Computed values

[PBEsol] hexagonal titanium diboride, at 5 GPa: lattice constant a = 3.003 Å, lattice constant c = 3.162 Å, density = 4.674 g/cm³, mean distance to the nearest neighbour = 1.938 Å, shortest distance from Ti to its first shell of neighbours = 2.346 Å, longest distance from Ti to its first shell of neighbours = 2.346 Å [lab value: TiB2 (hexagonal, P6/mmm) at ambient pressure: a = 3.028 Å, density 4.52 g/cm³ (theoretical density)]